Computed values

r2SCAN+U gives CaFeF6 (space group P-1) a B0 of 18 GPa.